DFT results

AsS4Y5 (Immm) | r2SCAN | formation enthalpy -2.19 eV/atom
B2HfO6Pb (R-3) | r2SCAN | formation enthalpy -2.73 eV/atom
La3Ni2Ga3 (C2/m) | r2SCAN | formation enthalpy -0.59 eV/atom
CrS4ScZn (Imma) | r2SCAN | formation enthalpy -1.43 eV/atom
In8TiSi7O28 (Cm) | r²SCANh | formation enthalpy -2.54 eV/atom
Cd2HgTe3 (Cc) | HSE06+D3 | formation enthalpy -0.38 eV/atom
N4Zr5 (I4/m), without spin polarization | r2SCAN | formation enthalpy -1.76 eV/atom
AlGaO8P2 (C2) | r2SCAN | formation enthalpy -2.58 eV/atom